Computed values

With PBEsol, we obtain for CaYb in Pmmn (remark: doubtful) a N(E) within ~0.2 eV of EF of 1.056 states/eV per atom.

Calculations on ordered Mg0.4Zn0.6O in R3m (-0.75% equibiaxial strain in (11-20)) with PBEsol yield a c lattice constant of 39.12 Å, a calculated density of 4.580 g/cm3, a mean nearest-neighbour distance of 1.966 Å, a minimum first-shell coordination distance d_min of Zn of 1.967 Å, a longest Zn bond length in the first coordination shell of 1.977 Å and a strain perpendicular to the (11-20) plane of 0.695 %.

Calculations on ordered Mg0.25Cd0.5Zn0.25S in P3m1 (uniaxial strain ε = +1% along [1-100]) with PBEsol yield a hole eff. mass (directional harmonic avg.) of 0.447 m0, a strain energy per atom of 0.341 meV per atom and a tension-positive uniaxial stress of 0.546 GPa.

With PBE, we obtain for ordered Sn0.2Si0.8C in Cm a calculated E_gap of 1.0 eV.

With mBJ, we obtain for CsLiZnF4 in P4/mmm (under 6 GPa) a calculated smallest direct gap of 7.567 eV.

With PBE+D3(BJ), we obtain for YAlO3 in P3m1 a hole eff. mass (directional harmonic avg.) of 1.317 m0, a Voigt–Reuss–Hill shear modulus of 40.06 GPa, a VRH-averaged elastic modulus E of 105.4 GPa, a C11 of 262.5 GPa and a C12 of 121.6 GPa.

With PBE, we obtain for Sr2BiTaO6 in P4/mmm an a of 4.277 Å, a c lattice constant of 8.563 Å, a calculated density of 7.011 g/cm3, a mean nearest-neighbour distance of 2.248 Å, a minimum first-shell coordination distance d_min of Bi of 2.138 Å and a longest Bi bond length in the first coordination shell of 2.351 Å.

Calculations on Na2Ti2Sb2O in I4/mmm (+2.4% biaxial strain in the (001) plane, other dimensions held) with PBEsol yield a calculated E_gap of 0.0 eV.

With LDA, we obtain for MgNiPCl in I-4m2 a N(E) within ~0.2 eV of EF of 0.715 states/eV per atom.

Calculations on Pb2OS in R-3m (on the lattice of Ba2OS) with PBEsol yield a mean nearest-neighbour distance of 2.887 Å and an average of the 6 shortest interatomic distances from the Pb site of 2.954 Å.

With PET-OMAD-S (machine-learned potential), we obtain for B2 RuSc (remark: without LO-TO splitting) a maximum zone-center phonon frequency (no LO-TO splitting) of 215 cm^-1.

Calculations on cubic AlLaO3 in Pm-3m (uniaxial strain ε = +2% along [110]) with PBEsol (remark: doubtful) yield a hole eff. mass (directional harmonic avg.) of 0.917 m0.